First-principles data

Crystal & System & Method & Remark & Product-complex free energy at 25 °C, referenced to the free reactants [kJ/mol] \\
\hline
the aqueous cleavage of the Sn-N bond of Sn(OH)3-NHSn(OH)3 (a cluster model of the oxidised surface of a nitride of Sn) by HF2⁻ & 3 further explicit waters, etchant at 1 mol/L, a path on which the metal first binds the new group & ωB97M-V/SMD//B3LYP-D4 & this method missed its lab check; includes the metal's uptake of water; the metal may hold too few waters; forms with a further bridge, which can be much lower, were left out & -176.6 \\
Y–O bond cleavage in Y(OH)F(H$_{2}$O)-OY(OH)$_{2}$(H$_{2}$O) (a cluster model of Y$_{2}$O$_{3}$) by HF$_{2}$⁻ in aqueous solution & 3 additional explicit H₂O, etchant at 1 mol L⁻¹, path starting with binding of the new group at the metal center & LC-ωPBE-D3(BJ)/SMD//B3LYP-D4 & this method missed its lab check; includes the metal's uptake of water; the metal may hold too few waters; forms with a further bridge, which can be much lower, were left out & -107.1 \\
Si-Si scission by HF$_{2}$⁻(aq) (Si model cluster: Si(OH)$_{3}$-SiH$_{2}$F) & 3 additional explicit water molecules, 1 M etchant, associative mechanism & LC-ωPBE-D3(BJ)/SMD//B3LYP-D4 & this method missed its lab check & -102.6 \\
Si(NHSiH$_{3}$)(NH$_{2}$)$_{2}$-NH$_{2}$ + 2 HF reaction in water (Si–N cleavage, silicon nitride cluster model) & explicit solvation by 3 extra waters, 1 molar etchant in preassociated form, associative channel & r2SCAN-D4/SMD//B3LYP-D4 & this method missed its lab check & -136.1 \\
breaking of the Si-O bond in a cluster model of SiO$_{2}$, Si(OH)$_{2}$F-OSiH$_{3}$, on reaction with H$_{3}$PO$_{4}$ in the aqueous phase & no extra explicit waters, [etchant] = 1 mol/L, by an associative mechanism & PBE0-D3(BJ)/SMD//B3LYP-D4 & this method missed its lab check & 27.5 \\
aqueous cleavage of the Si-N bond of SiCl(OH)2-NHSiH3 (a cluster model of nitride with leftover Cl) by F⁻ & 3 additional explicit water molecules, 1 M etchant, associative mechanism & ωB97M-V/SMD//B3LYP-D4 & this method missed its lab check & -35.0 \\
breaking of the Si-O bond in Si(OH)$_{2}$F-OH with H$_{2}$F$_{3}$⁻ as the aqueous etching species & 3 additional explicit water molecules, 1 M etchant, associative mechanism & r2SCAN-D4/SMD//B3LYP-D4 & this method missed its lab check & -24.4 \\
the aqueous cleavage of the Si-Si bond of SiH(OH)-Si on an edge of a ten-atom cage cut from silicon and capped with H, as on a (100) face (a cluster model of silicon) by F⁻ with NH4⁺ & 3 further explicit waters, etchant at 1 mol/L, its parts already together, associative path & PBE0-D3(BJ)/SMD//B3LYP-D4 & this method missed its lab check & -33.8 \\
SiH(SiH$_{3}$)(OH)-SiH$_{3}$ + OH⁻ + N(CH$_{3}$)$_{4}$⁺ (aqueous Si–Si cleavage, Si cluster model) & explicit solvation by 3 extra waters, 1 molar etchant in preassociated form, associative channel & ωB97M-V/C-PCM//B3LYP-D4 & this method missed its lab check & -112.0 \\
neutral hydrolysis in water of the Si–C linkage in SiF$_{3}$–CH$_{2}$NH$_{2}$ (cluster model of a low-k film as made or after plasma exposure) & extra explicit H2O: 3, medium: pure water, mechanism: associative & ωB97M-V/SMD//B3LYP-D4 & this method missed its lab check & -160.4 \\
breaking of the Si-O bond in a cluster model of SiO$_{2}$, Si(OSiH$_{3}$)F$_{2}$-OSiH$_{3}$, on reaction with H$_{3}$PO$_{4}$ in the aqueous phase & 6 additional explicit water molecules, 1 M etchant, associative mechanism & ωB97M-V/C-PCM//B3LYP-D4 & this method missed its lab check & 67.6 \\
Si–O bond cleavage in Si(OH)$_{3}$-OSn(OH)$_{3}$ (tin silicate cluster model) by HF in aqueous solution & 3 additional explicit water molecules, 1 M etchant, associative mechanism & LC-ωPBE-D3(BJ)/SMD//B3LYP-D4 & this method missed its lab check; includes the metal's uptake of water; the metal may hold too few waters; forms with a further bridge, which can be much lower, were left out & -35.6 \\